Computed values

r2SCAN molecular dynamics predicts that one impact of a neutral 8 eV He atom on adsorbate-free W(100) (target at 0 K, bombarded at normal incidence, line of incidence 1.81 and 1.89 Å from two W atoms in the top surface plane, depth zero at the highest host atom, negative on the vacuum side) (remark: one trajectory, not a mean) has a nearest-neighbor distance of the projectile at t = 0.7 fs of 3.52 Å, a nearest-neighbor distance of the projectile at t = 4 fs of 2.98 Å, a nearest-neighbor distance of the projectile at t = 7.4 fs of 2.50 Å, a nearest-neighbor distance of the projectile at t = 10.8 fs of 2.10 Å, a nearest-neighbor distance of the projectile at t = 14.6 fs of 1.86 Å and a nearest-neighbor distance of the projectile at t = 19.1 fs of 1.76 Å.
r2SCAN molecular dynamics predicts that one impact of a neutral 4 eV Xe atom on adsorbate-free Pt(111) (angle to normal: 45°, impact parameters: 1.61 Å and 1.20 Å (two top-layer Pt atoms), slab temperature: 0 K, depth origin: topmost host atom, positive downward) (remark: one trajectory, not a mean) has a nearest-neighbor distance of the projectile at t = 1.3 fs of 4.46 Å, a nearest-neighbor distance of the projectile at t = 27.2 fs of 3.99 Å, a nearest-neighbor distance of the projectile at t = 53.6 fs of 3.44 Å, a nearest-neighbor distance of the projectile at t = 80.1 fs of 2.93 Å, a nearest-neighbor distance of the projectile at t = 107.2 fs of 2.51 Å and a nearest-neighbor distance of the projectile at t = 130.8 fs of 2.38 Å.
r2SCAN molecular dynamics gives one impact of a neutral 25 eV Ar atom on fluorinated (1̄11) facet of m-HfO₂ carrying 18.3 F per nm² (incidence ⊥ surface, F 1.14 Å off the incident axis at height 1.0 Å, Hf 1.30 Å off it at depth 0.5 Å, slab T = 0 K, depth from the top host atom (+ below, − above)) (remark: one trajectory, not a mean) a nearest-neighbor distance of the projectile at t = 37.3 fs of 2.00 Å, a nearest-neighbor distance of the projectile at t = 56.1 fs of 2.26 Å, a nearest-neighbor distance of the projectile at t = 98.1 fs of 2.43 Å, a nearest-neighbor distance of the projectile at t = 116.1 fs of 2.59 Å, a nearest-neighbor distance of the projectile at t = 134.1 fs of 2.90 Å and a nearest-neighbor distance of the projectile at t = 170.1 fs of 3.53 Å.
r2SCAN molecular dynamics gives one impact of a neutral 14 eV Ar atom on (0001) face of graphite (angle to normal: 45°, impact parameters: 2.00 Å and 1.01 Å (two top-layer C atoms), slab temperature: 0 K, depth origin: topmost host atom, positive downward) (remark: one trajectory, not a mean) a nearest-neighbor distance of the projectile at t = 45.6 fs of 2.17 Å, a nearest-neighbor distance of the projectile at t = 57.7 fs of 2.57 Å, a nearest-neighbor distance of the projectile at t = 69.6 fs of 2.73 Å, a nearest-neighbor distance of the projectile at t = 81.5 fs of 3.12 Å, a nearest-neighbor distance of the projectile at t = 93.2 fs of 3.47 Å and a nearest-neighbor distance of the projectile at t = 105 fs of 3.70 Å.
r2SCAN molecular dynamics predicts that one impact of a neutral 15 eV Ar atom on clean Si(100)-p(2×2) with buckled dimers (incident along the normal, aimed at a point 0.1 Å from the middle of the widest gap between the top atoms, on a line that passes 2.00 Å from Si 1.4 Å below the top and 0.10 Å from Si 2.7 Å below the top, slab at 0 K, depths below the host's highest atom, negative above it) (remark: one trajectory, not a mean) has a nearest-neighbor distance of the projectile at t = 1.3 fs of 3.81 Å, a nearest-neighbor distance of the projectile at t = 8.9 fs of 3.47 Å, a nearest-neighbor distance of the projectile at t = 16.6 fs of 3.08 Å, a nearest-neighbor distance of the projectile at t = 24.4 fs of 2.63 Å, a nearest-neighbor distance of the projectile at t = 32.8 fs of 2.31 Å and a nearest-neighbor distance of the projectile at t = 46.5 fs of 1.82 Å.